Computed values

At the HSE06 level, FeIr2Mg3 (space group P4/mmm, #123) (remark: not the ground state) shows a magnetization M of 0.53 μB/atom.
At the MGGAC level, CuAl (space group Amm2, #38) shows a DOS near EF (about ±0.2 eV) of 0.254 states/eV per atom.
According to r²SCAN, MgCdCu4O6 (space group Pmm2) has a volume of 10.8 Å3/atom.
At the AM05 level, TlInBi2S4 (space group R-3m) (2 + 2 superlattice) shows a calculated band-gap energy of 0.00 eV.
At the HSEsol level, ordered Mg0.5Hg0.5Te (space group P3m1, #156) (pressurized to 3 GPa) shows a calculated minimum vertical band gap of 1.110 eV.
According to PBEsol, Ti3MoSi2 (space group Fmm2, #42) (uniaxial strain ε = -1% along [010]) (remark: without LO-TO splitting) has a top zone-centre optical mode of 465 cm-1.
At the r²SCAN level, NaCdPSe4 (space group I-4, #82) (with the lattice vectors of NaCdPS4) shows a frequency of the lowest Γ-point optical mode (negative values denote imaginary frequencies) of 18.25 cm-1, an average electronic part of the relative permittivity of 5.155, an isotropically averaged refractive index n(λ → ∞) of 2.271 and a signed birefringence (nε − nω) of -0.105.
At the r2SCAN+rVV10 level, TiW2NbC2 (space group Pm, #6) shows a volume of 12.8 Å3/atom.